Computed values

Q: What does HSE06 give for the (O$_{i}$ + O$_{N}$) complex in beta-Si$_{3}$N$_{4}$ (remark: shallow levels aren't counted)?
A: The highest stable charge state q$_{max}$ is 0 e and the q$_{min}$ (most negative stable charge) is -3 e.

Q: What does HSE06 give for F on O's site next to Ti on Al's site in alpha-Al2O3 (R-3c) (remark: shallow levels aren't counted)?
A: The highest stable charge state q$_{max}$ is 2 e and the q$_{min}$ (most negative stable charge) is -2 e.